Simulation summary

At the HSE06@PBE level, CdMg3O4 [Pm] shows a calculated largest eigenvalue gap in the neighborhood of the Fermi level of 3.250 eV and a calculated occupied-unoccupied gap of 3.250 eV.
At the r2SCAN meta-GGA level, aluminum-site cadmium (Cd_{Al}) in ordered Sc0.75Al0.25N [R-3m] (substituted fraction x = 1/4) (remark: doubtful: the moment doesn't fit the electron count, so bands are partly filled on this k-mesh) shows a calculated largest eigenvalue gap in the neighborhood of the Fermi level of 0.688 eV and a calculated occupied-unoccupied gap of 0.000 eV.
At the vdW-DF-cx level, a freestanding sheet of In3GaSe3S shows a calculated largest eigenvalue gap in the neighborhood of the Fermi level of 1.432 eV and a calculated occupied-unoccupied gap of 1.432 eV.
According to mBJ, TaPO5 [C2/c] has a calculated largest eigenvalue gap in the neighborhood of the Fermi level of 4.998 eV and a calculated occupied-unoccupied gap of 4.998 eV.